DFT results

We ran r2SCAN-D4//ωB97X-D3(BJ) on gaseous MnCp(CO)(NH3) (name: ammine(carbonyl)(cyclopentadienyl)manganese) (remark: not checked against measurements; a ground state's spin is unsure) and found that its adiabatic ionization energy is 6.08 eV and its electron affinity (adiabatic, anion in loosely held pieces) is 0.38 eV. When gaseous Y(iPr)Cl (name: chloro(isopropyl)yttrium) is calculated with ωB97M-V//ωB97X-D3(BJ) (remark: not checked against measurements), the adiabatic ionization energy is 5.54 eV. When gaseous Cr(CO)5(N2) (name: pentacarbonyl(dinitrogen)chromium) is calculated with PBE0-D3(BJ)//ωB97X-D3(BJ) (remark: not checked against measurements), the adiabatic ionization energy is 8.00 eV, the electron affinity (adiabatic, anion in loosely held pieces) is 1.33 eV and the negative-ion vertical detachment energy (ion made up of loosely held fragments) is 2.52 eV. When gaseous Cu(MeCp)2 (name: bis(methylcyclopentadienyl)copper) is calculated with B2GP-PLYP-D3(BJ)//ωB97X-D3(BJ) (remark: not checked against measurements; a ground state's spin is unsure), the adiabatic ionization energy is 5.84 eV. When gaseous SbCl2(NEt2) (name: dichloro(diethylamido)antimony) is calculated with r2SCAN-D4//ωB97X-D3(BJ) (remark: not checked against measurements; the ion is at best metastable), the adiabatic ionization energy is 7.70 eV. We ran PBE0-D3(BJ)//ωB97X-D3(BJ) on gaseous CoCp(CO)(CNMe) (name: carbonyl(cyclopentadienyl)(methyl isocyanide)cobalt) (remark: not checked against measurements; the double hybrid and the other functionals disagree) and found that its adiabatic ionization energy is 6.05 eV and its adiabatic electron affinity (AEA) is 0.28 eV. We ran ωB97M-V//ωB97X-D3(BJ) on gaseous LaEt(OH) (name: ethyl(hydroxo)lanthanum) (remark: not checked against measurements) and found that its adiabatic IE with rearrangement upon ionization is 4.70 eV.